First-principles data

DD-PBE0 on HSE06 geometries predicts that interstitial Ti in zinc-blende GaAs (space group F-43m) (charge +1, spin 3/2, about Td symmetry, nucleus: As with 4 Ga at 2.46 to 2.53 Å and 1 Ti at 2.85 Å, 2.85 Å from the atom with the most spin, mean of 6 alike) (remark: the isotropic part lacks core polarization) has an A_iso(⁷⁵As) of -3.34 MHz and an axial component T of the As-75 hyperfine tensor (A∥ = a_iso + 2T) of 8.72 MHz.